r2SCAN gives La₂MoO₆ [Ccce, orthorhombic] (remark: doubtful) an electron effective mass m* of 2.64 m_e.